tetragonal Ag8Rh (I4/mmm), point defect V_Ag^{0} (next to 11 Ag and 1 Rh), 27-atom cell, Rh-rich by HSE06 (remark: doubtful: it includes the strain energy of another functional's geometry) => defect formation energy 1.07 eV
monoclinic TlGeF2Br (P21/m), isolated sheet, 1 layer by HISS+SOC => ionization energy 6.64 eV
M'-yttrium tantalate (P2/c), point defect Sc_Y, 1 in 4 by SevenNet-0 (machine-learned potential) => substitution energy 0.61 eV
tetragonal In2Rh (I4/mcm), point defect In_Rh^{0}, 24-atom cell by PBEsol => density of states within about 0.4 eV of the Fermi level 0.473 states/eV per atom
cubic Zn2PdTi (F-43m) by r2SCAN => lattice constant a 6.142 Å
monoclinic Sc3SiS2 (C2/m), point defect In_Sc (site 1 of 2), 1 in 15 by LDA => density of states within about 0.4 eV of the Fermi level 0.372 states/eV per atom
hexagonal Zn3YP3 (P63/mmc) by r2SCAN => lattice constant a 3.972 Å, lattice constant c 19.78 Å
LuFrS2, thin (11-20)-oriented layer, about 8 Å thick (on the ordered crystal's own axes), with Rb for the outermost Fr by r2SCAN => ionization energy 4.56 eV
Nb2W5C7 (P-6m2), N substituting for C (site 2 of 4), 3.57% N by HSE12s => density of states within about 0.4 eV of the Fermi level 0.250 states/eV per atom
cubic CuPdZrMg (F-43m), (110) face, 9.1 Å film by optB88-vdW (remark: doubtful: it includes the strain energy of another functional's geometry) => surface energy 1.48 J/m2
monoclinic SnK2RbSb3 (Cm), (010) face, 8.6 Å film by TASK => electron affinity 2.93 eV
trigonal FeBa3Sb2O6 (P-3m1), (10-10) face, 5.0 Å film by vdW-DF (remark: not the ground state) => work function 3.14 eV